YbPd2Si, film, in (010) orientation,, approximately 10 Å thick, with Ag on the outermost Pd sites
functional: r²SCAN
workfunction: 3.86 eV